{"compound": "scheelite-type PbWO4", "space_group": "I41/a", "system": "-0.5% uniaxial strain along [001]", "method": "hybrid DFT (HSE06)", "computed lowest direct band-gap energy E_dir [eV]": 4.626, "energy difference ΔE with respect to the unstrained lattice [meV atom⁻¹]": -0.119, "applied uniaxial stress (σ > 0 for tension) [GPa]": -0.345, "lab value": "unstrained PbWO4 (scheelite, I41/a): band gap = 3.9 eV"}
{"compound": "tetragonal Sb2TaTi5", "space_group": "P-4m2, #115", "system": "under uniaxial strain of +1% in the [001] direction", "method": "MACE-MPA-0 (machine-learned potential)", "mean atomic volume [Å^3/atom]": 17.7}
{"compound": "NaHTe", "space_group": "P21/m", "method": "DFT-PBEsol", "Debye temperature from elastic constants [K]": 134.1}
{"compound": "CoNi", "space_group": "Pm-3m", "method": "PET-OMat-S (machine-learned potential)", "enthalpy of formation [eV/atom]": 0.15}
{"compound": "YAgSe2", "space_group": "R-3m", "method": "LAK", "mean atomic volume [Å^3/atom]": 25.7}
{"compound": "tetragonal AsSeU", "space_group": "P4/nmm, #129", "method": "DFT (LDA)", "N(E) within ~0.2 eV of E_F [states/eV per atom]": 2.057, "electron spin polarization in an energy window around E_F [%]": 82.30, "maximum atom-resolved spin moment [μ_B]": 2.036, "lab value": "ordered moment = 1.36 μB (for U, neutron diffraction)"}
{"compound": "trigonal CoNi9Pt2", "space_group": "P-3m1, #164", "system": "biaxial ε_∥ = +1%, (0001) plane", "method": "DFT-PBEsol", "net magnetization [μ_B/atom]": 0.68}
{"compound": "orthorhombic K2MnSe2", "space_group": "Ibam, #72", "method": "DFT-PBEsol", "remark": "not the ground state", "shear modulus (VRH average) [GPa]": 9.73, "E_VRH [GPa]": 25.63, "maximum atom-resolved spin moment [μ_B]": 4.219, "Hill-averaged Poisson ratio": 0.317, "aggregate compressional wave velocity V_P [km/s]": 3.329, "transverse elastic wave velocity in the polycrystal [km/s]": 1.723}
{"compound": "tetragonal Ag3BaMg2", "space_group": "P4/mmm, #123", "method": "hybrid DFT (HSE06)", "enthalpy of formation [eV/atom]": -0.14}
{"compound": "cubic Cr6InP", "space_group": "Pm-3, #200", "method": "SevenNet-l3i5 (machine-learned potential)", "remark": "without LO-TO splitting", "highest-frequency Γ mode without LO–TO splitting [cm⁻¹]": 393}
{"compound": "UPtGe", "space_group": "P-62m", "method": "PET-OMat-S (machine-learned potential)", "shear modulus (VRH average) [GPa]": 23.94, "E_VRH [GPa]": 67.24, "elastic stiffness c11 [GPa]": 134.6, "elastic stiffness c12 [GPa]": 98.87, "elastic stiffness c13 [GPa]": 108.8, "elastic stiffness c33 [GPa]": 171.5}
{"compound": "MgV2O4", "space_group": "Cmcm", "method": "DFT (r2SCAN)", "net magnetization [μ_B/atom]": 0.57}
{"compound": "tetragonal Mo5Ti3", "space_group": "P4/mmm, #123", "system": "biaxial ε_∥ = +1.2%, (110) plane", "method": "hybrid DFT (HSE06)", "computed band gap [eV]": 0.00}
{"compound": "rhombohedral HfO6PbZn2", "space_group": "R3, #146", "method": "SevenNet-0 (machine-learned potential)", "elastic stiffness c44 [GPa]": 45.20, "Hill-averaged Poisson ratio": 0.336, "aggregate compressional wave velocity V_P [km/s]": 5.052, "transverse elastic wave velocity in the polycrystal [km/s]": 2.514, "Debye temperature from elastic constants [K]": 363.3}
{"compound": "hexagonal Al3BCo6Y2", "space_group": "P-6m2, #187", "system": "under uniaxial strain of -1% in the [0001] direction", "method": "DFT-PBEsol", "a-axis length [Å]": 5.188, "lattice constant c [Å]": 6.889, "mass density [g/cm3]": 6.445, "average distance from each atom to its closest neighbor [Å]": 2.314, "shortest B–X distance (X in the first shell) [Å]": 2.106, "maximum first-shell B–neighbour separation r_max [Å]": 2.106}
{"compound": "hexagonal PdSe2Ti6", "space_group": "P-62m, #189", "method": "DFT-PBEsol", "elastic stiffness c33 [GPa]": 214.8, "elastic stiffness c44 [GPa]": 72.87, "Hill-averaged Poisson ratio": 0.297, "aggregate compressional wave velocity V_P [km/s]": 6.066, "transverse elastic wave velocity in the polycrystal [km/s]": 3.261, "Debye temperature from elastic constants [K]": 432.1}
{"compound": "orthorhombic LiPd5", "space_group": "Cmmm, #65", "method": "PET-OMat-S (machine-learned potential)", "bulk modulus B [GPa]": 134}
{"compound": "orthorhombic MoSi8W3", "space_group": "Cmmm, #65", "method": "DFT-PBEsol", "N(E) within ~0.4 eV of E_F [states/eV per atom]": 0.128}
{"compound": "orthorhombic monochlorogermane (GeH3Cl)", "space_group": "Cmc21, #36", "system": "under 3 GPa pressure", "method": "DD-r²SCANH", "computed band gap [eV]": 7.25}
{"compound": "orthorhombic Ba2BiCdP", "space_group": "Cmc21, #36", "method": "hybrid DFT (HSE06)", "strong optical absorption onset E_onset at 10 μm⁻¹ [eV]": 1.938, "reflectance at 589 nm [%]": 41.30, "refractive index at 589 nm": 4.434, "extinction coefficient k at 589 nm": 0.827, "refractive index at 193 nm": 1.196, "extinction coefficient k at 193 nm": 1.887}
{"compound": "hexagonal CaCdOS", "space_group": "P63mc, #186", "method": "DFT-PBEsol", "mass density [g/cm3]": 4.339, "average distance from each atom to its closest neighbor [Å]": 2.273, "a-axis length [Å]": 3.820, "lattice constant c [Å]": 12.15, "mean first-shell distance ⟨R⟩ for the Cd site [Å]": 2.126}
{"compound": "tetragonal calcium squarate (CaC4O4)", "space_group": "I41/amd, #141", "method": "WC", "computed lowest direct band-gap energy E_dir [eV]": 3.976}
{"compound": "Sn3SSe5", "space_group": "Cm", "method": "r²SCAN+rVV10", "remark": "doubtful: it includes the strain energy of another functional's geometry", "enthalpy of formation [eV/atom]": -0.47}
{"compound": "CaB2F8", "space_group": "P-3m1", "system": "+0.8% biaxial strain in the (0001) plane", "method": "rev-vdW-DF2", "remark": "doubtful", "orientationally averaged effective hole mass (harmonic average) [m0]": 6.604}